Calculated properties

We ran r2SCAN+rVV10 on TlSrBr3 in Cmcm and found that its magnetization M is 0.00 μB per atom.
We ran r2SCAN on Tb2O3 in R-3c (remark: 4f moments left out) and found that its magnetization M is 0.00 μB per atom.
We ran r2SCAN+rVV10 on ordered KMg0.5Cd1.5Bi2 in P-4m2 and found that its magnetization M is 0.00 μB per atom.
We ran r2SCAN on La3Tm3AuBi2 in P-62m (remark: 4f moments left out; the magnetic order is undecided) and found that its magnetization M is 0.00 μB per atom.
We ran r2SCAN on M-YNbO4 and found that its magnetization M is 0.00 μB per atom.
We ran r2SCAN+U on Li2MnO2F in C2/m and found that its magnetization M is 0.00 μB per atom.
We ran r2SCAN on Na2Pt9Tl8 in P6/mmm and found that its magnetization M is 0.00 μB per atom.
When SbOF in C222 is calculated with PBE, the magnetization M is 0.00 μB per atom.
When NaNi2TeO6 in C2 is calculated with r2SCAN, the magnetization M is 0.00 μB per atom.
When TcBr3 in Pmmn is calculated with r2SCAN+rVV10, the magnetization M is 0.00 μB per atom.
We ran r2SCAN on Sc(CN2)Cl in Pmma and found that its magnetization M is 0.00 μB per atom.
We ran r2SCAN+D4 on (Cl2)2·H2O in Fdd2 and found that its magnetization M is 0.00 μB per atom.
We ran HSE06 on ferroelectric orthorhombic HfO2 and found that its magnetization M is 0.00 μB per atom.
When Rb2SiS3 in C2/m is calculated with PBE, the magnetization M is 0.00 μB per atom.
When PaPtGa in F-43m is calculated with r2SCAN, the magnetization M is 0.00 μB per atom.
We ran r2SCAN+U on Ba2FeO3 in P1 and found that its magnetization M is 0.33 μB per atom.
When TbOsB2 in Pnma is calculated with PBE (remark: 4f moments left out), the magnetization M is 0.00 μB per atom.
We ran HSEsol on BaPb2F6 in P31c and found that its magnetization M is 0.00 μB per atom.
We ran r2SCAN on BaRu2S2 in I4/mmm and found that its magnetization M is 0.00 μB per atom.
When Er3Pd2Al3Ge in P-62m is calculated with PBE (remark: 4f moments left out), the magnetization M is 0.00 μB per atom.
We ran r2SCAN on ScCu4Be in P-6m2 and found that its magnetization M is 0.00 μB per atom.
We ran r2SCAN on KTl in P63/mmc and found that its magnetization M is 0.00 μB per atom.
When RbI in F-43m is calculated with rev-vdW-DF2, the magnetization M is 0.00 μB per atom.
We ran HSE06+D3 on ZnMnS2 in P3m1 and found that its magnetization M is 0.00 μB per atom.